DFT results

At the r²SCAN+D3(BJ) level, Be1 Hg1 S2 Se2 Zn2 [P2] (remark: doubtful: it includes the strain energy of another functional's geometry) shows an E_mix (ref. HgZn3S2Se2 and HgBe3S2Se2, both Cmm2) of -1.032 meV/atom.